Simulation summary

When Mg3Hf5ZrIn3 (space group P-1) is calculated with DFT-PBEsol, the formation energy is -0.11 eV/atom.
When Zr<sub>3</sub>GeO<sub>8</sub> (space group I-42m, tetragonal) (sheared by +2.25% between the [001] and [110] axes) is calculated with DFT-PBEsol, the lowest zone-centre optic mode frequency (negative when imaginary) is 135.0 1/cm, the relative permittivity ε<sub>r</sub> (electronic contribution, averaged over directions) is 5.248 and the orientationally averaged refractive index in the long-wavelength limit is 2.291.